DFT results

A neutral Ca$_{\mathrm{i}}$ center in Ca$_{2}$CuN$_{2}$ (#139) (25-site supercell) was studied in DFT-r2SCAN, where its largest shift of a host atom equals 0.839 Å. A neutral In vacancy (site 1 of 2) in Sc3In3Ga2N8 (C2/m) (48-atom cell) was studied in DFT-PBEsol (remark: doubtful: the moment doesn't fit the electron count, so bands are partly filled on this k-mesh), where its net spin moment of the cell equals 2.205 μB and its largest spin moment on one atom equals 0.260 μB. Within DFT-r2SCAN, the (001) surface of ScAg2Zn (Cmcm) (4.6 Å film) is found to have a surface energy of 1.12 J/m2. The (100) surface of RuFeSi (Cmcm) (7.6 Å film) was studied in PBEsol+DMFT, where its largest lasting moment of a d shell in the paramagnet equals 2.059 μB and its largest instantaneous moment of a d shell equals 2.467 μB. Within rVV10, NbMn$_{2}$S$_{6}$ (#12) is found to have an energy of formation of -0.84 eV/atom. The (010) surface plane of Mg$_{2}$Cd$_{3}$S$_{2}$Se$_{3}$ (#8) (4.2 Å thick film) was studied in HISS, where its computed band gap equals 3.79 eV. The (100) surface plane of Fe$_{2}$Pd$_{6}$Cu (#69) (7.8 Å thick film) was studied in DFT-PBEsol, where its mean distance to the nearest neighbour equals 2.533 Å, its distance between the film's outermost nuclei equals 5.820 Å and its shortest distance between two atoms equals 2.502 Å. Within MACE-MPA-0 (machine-learned potential), a neutral Vac$_{\mathrm{Pt}}$ center (site 1 of 5) in VMoPt$_{14}$ (#123) (32-site supercell, all Δμ = 0 relative to the elemental phases) is found to have a defect formation energy of 0.74 eV. The (100) surface plane of Pt$_{4}$Cu$_{3}$ (#139) (4.1 Å thick film) was studied in HISS, where its computed band gap equals 0.00 eV. In substituting for Zn (site 3 of 3) in MgCu4Zn3 (P4/mmm) (1 in 12) was studied in DFT-PBEsol, where its substitution energy equals 0.48 eV. The (001) surface of Ti4W (P21/m) (20.7 Å film) was studied in EAM (force field), where its surface energy equals 1.47 J/m2. Within DFT-r2SCAN, a neutral V$_{\mathrm{Se}}$ center in Pd$_{8}$Zn$_{2}$Se (#123) (44-site supercell, all Δμ = 0 relative to the elemental phases) is found to have a defect formation energy of 2.60 eV. Within DFT (LDA), a Sb$_{\mathrm{Se}}$ center in chalcopyrite AgAlSe$_{2}$ (#122) (substituted fraction x = 1/16) is found to have a net spin moment of the cell of 0.999 μB and a largest spin moment on one atom of 0.535 μB. A neutral Pt-on-V antisite in a sheet of PtV2Te6 (27-atom cell) was studied in MS-B86bl, where its density of states within about 0.4 eV of the Fermi level equals 0.332 states/eV per atom, its spin polarisation near the Fermi level equals 32.02 % and its largest spin moment on one atom equals 1.749 μB. Cr$_{4}$Ru$_{8}$Be$_{3}$Sn (#221) was studied in MACE-MPA-0 (machine-learned potential), where its bulk modulus equals 204 GPa. The (11$\bar{2}$0) surface plane of Ba$_{3}$SrPt$_{3}$ (#148) (9.3 Å thick film) was studied in r2SCAN+SOC, where its computed band gap equals 0.00 eV. A Co$_{\mathrm{Ir}}$ center (4-fold site) in Hf$_{3}$Ir$_{5}$B$_{2}$ (#127) (substituted fraction x = 1/20) was studied in DFT-HSE06, where its density of states within about 0.4 eV of the Fermi level equals 0.198 states/eV per atom. A Te$_{\mathrm{Se}}$ center (site 1 of 3) in Bi$_{3}$AsSe$_{3}$ (#11) (substituted fraction x = 1/12) was studied in rSCAN (remark: doubtful: it includes the strain energy of another functional's geometry), where its substitution energy equals 0.27 eV. Within DFT-HSE06, a neutral O$_{\mathrm{i}}$ center in HgZn$_{3}$Se$_{3}$Te (#156) (32-site supercell) is found to have a computed gap between filled and empty levels of 0.000 eV. Within DFT-r2SCAN, a neutral He$_{\mathrm{i}}$ center in LaTiO$_{3}$ (#167) (30-site supercell) (remark: doubtful) is found to have a density of states within about 0.4 eV of the Fermi level of 0.460 states/eV per atom. CaAgGe$_{2}$ (#11) was studied in DFT-PBEsol, where its energy of formation equals -0.40 eV/atom. Sb substituting for Si (site 3 of 5) in Sn6GeSi5 (Pm) (1 in 10) was studied in SG4 (remark: doubtful: it includes the strain energy of another functional's geometry), where its substitution energy equals 0.29 eV. Sc3Cu3SiGe2 (P-62m) was studied in DFT-r2SCAN, where its volume equals 15.8 Å³/atom. Within DFT-HSE06, a (110) surface slab of Ti$_{3}$RhPt$_{2}$ (film thickness ca. 8 Å, Miller indices {110} referred to the underlying tetragonal lattice) is found to have a density of states within about 0.2 eV of the Fermi level of 0.796 states/eV per atom. Within r2SCAN+D3(BJ)-ATM, a P$_{\mathrm{O}}$ center (site 7 of 9) in α-La$_{2}$W$_{2}$O$_{9}$ (substituted fraction x = 1/18) is found to have a substitution energy of 6.46 eV. Within DFT-r2SCAN, the (10$\bar{1}$0) surface plane of LuIrAl (#189) (17.9 Å thick film) is found to have a work function of 3.30 eV. Within DFT-r2SCAN, a Ge$_{\mathrm{P}}$ center (site 2 of 2) in Al$_{3}$PSb$_{2}$ (#156) (substituted fraction x = 1/8) is found to have a substitution energy of 1.57 eV. Within r2SCAN+SOC, Ba$_{2}$Au$_{3}$InGa$_{4}$ (#115) is found to have a density of states within about 0.4 eV of the Fermi level of 0.473 states/eV per atom. Within DFT-r2SCAN, the (100) surface plane of HfZrAs$_{2}$S$_{2}$ (#44) (7.1 Å thick film) is found to have a mean distance to the nearest neighbour of 2.504 Å, a distance between the film's outermost nuclei of 5.841 Å and a shortest distance between two atoms of 2.353 Å. Within PET-MAD-S 1.6 (machine-learned potential), Ti8Al7Ge (Immm) (close pair) is found to have an interaction energy of the pair (negative for attraction) of 0.100 eV. Within SOGGA, the (010) surface plane of CdZn$_{3}$S$_{2}$Se$_{2}$ (#8) (4.0 Å thick film) is found to have an ionization energy of 5.88 eV. Co substituting for Ni (site 1 of 2) in Ti6Ni7Al16 (Fm-3m) (1 in 7) was studied in optB88-vdW, where its density of states within about 0.4 eV of the Fermi level equals 0.428 states/eV per atom.